{"formula": "polar orthorhombic (Pca21) ZrO2 with Mg on 3.12% of the cation sites and W on 3.12% of the cation sites", "case": "stress-free, one quasi-random Zr30MgWO64 cell, uniform polarization reversal through the tetragonal structure", "xc": "r²SCAN+rVV10", "remark": "not checked against measurements", "energy barrier to polarisation reversal, ΔEb [meV per formula unit]": 37.6, "energy difference between the reversed and initial states at fixed dopant positions [meV per formula unit]": -1.3, "½ΔP on switching, c-axis component [μC cm⁻²]": 52.9}
{"formula": "polar orthorhombic (Pca21) ZrO2 with Er on 6.25% of the cation sites and compensating vacancies on 1.56% of the O sites", "case": "(001) film, +2% biaxial strain, Zr30Er2O63 SQS cell, homogeneous polarization switching via Pbcm with O crossing the cation planes", "xc": "r²SCAN", "remark": "not checked against measurements", "energy barrier to polarisation reversal, ΔEb [meV per formula unit]": 157.9, "energy difference between the reversed and initial states at fixed dopant positions [meV per formula unit]": 3.0, "½ΔP on switching, c-axis component [μC cm⁻²]": 71.3}